| Crystal | Space group | System | Theory | Calculated band gap energy at the crystal face [eV] |
|---|---|---|---|---|
| BaAu2Se2 | I41/amd | (001) surface, ending in Se over half a plane of Ba and 2 Au | r2SCAN+rVV10 | 1.46 |
| C6H18MnN4Se3Sn | P-1 | (001) surface, ending in H over 2 H | r2SCAN+rVV10 | 1.50 |
| orthorhombic C₈H₆Br₂CdN₄(011) surface | #63 | 2 H termination above 4 H | r2SCAN+rVV10 | 2.00 |
| orthorhombic OsBr₄(001) surface | #61 | 2 Br termination above Os | r2SCAN+rVV10 | 0.18 |
| rhombohedral CoSn(BO₃)₂(0001) surface | #148 | a half layer of Co termination above BO₃ | r2SCAN+U | 2.69 |
| orthorhombic ZnScRhO₄(110) surface | #74 | a half layer of Zn termination above 2 O | r2SCAN | 0.98 |
| monoclinic C₄H₃KN₂O₄(001) surface | #15 | H termination above CO | r2SCAN+rVV10 | 3.22 |
| triclinic Na₄CoO₄(101) surface | #2 | Na termination above NaO | r2SCAN+U | 1.95 |
| orthorhombic ScWO₄(131) surface | #65 | O termination above O and ScW | r2SCAN+U | 1.46 |
| monoclinic Ba₂SrIrO₆(201̄) surface | #12 | a half layer of Sr termination above BaO₂ | r2SCAN | 0.74 |
| CsV3O6(SeO3)2 | P63 | (10-10) surface, ending in 2 O over O | r2SCAN | 1.35 |
| BaAg2O2 | I41/amd | (101) surface, ending in half a plane of Ag over BaO | r2SCAN | 1.48 |
| trigonal SrIrTeO₆(0001) surface | #149 | a half layer of IrTe termination above 3 O | r2SCAN | 0.12 |
| monoclinic InSbS₄(011) surface | #10 | a half layer of Sb termination above 2 S | r2SCAN+rVV10 | 0.00 |
| hashemite (BaCrO₄) | - | (210)-oriented surface, O termination above O and BaCrO₂ | r2SCAN | 2.67 |
| triclinic NiV₂Te₂O₁₀(101) surface | #2 | O termination above a half layer of Te and O | r2SCAN+U | 2.16 |
| Ruddlesden-Popper Sr3Fe2O6 | I4/mmm | (001) surface, ending in O over Sr | r2SCAN+U | 2.31 |
| rhombohedral RhTe₆Br₃(112̄0) surface | #167 | Br termination above Te₂Br₂ | r2SCAN+rVV10 | 1.30 |
| cubic LaY₃O₆(100) surface | #206 | a half layer of O termination above a half layer of Y, Y, 2 O, a half layer of O and 2 O | r2SCAN | 3.39 |
| huntite-type LaSc₃(BO₃)₄(011̄2) surface | - | a half layer of O termination above ScB, a half layer of O and O | r2SCAN | 4.22 |
| monoclinic La₂N₂Se(101) surface | #15 | La termination above N₂Se | r2SCAN | 0.86 |
| orthorhombic Zr₂Sb₂S₇(010) surface | #44 | S termination above Sb and 2 S | r2SCAN+rVV10 | 1.10 |
| orthorhombic IOF₃(001) surface | #19 | F termination above F and I | r2SCAN+rVV10 | 3.97 |
| tetragonal ordered In₀.₅Al₀.₅N(101) surface | #122 | a half layer of N termination above In | r2SCAN | 0.85 |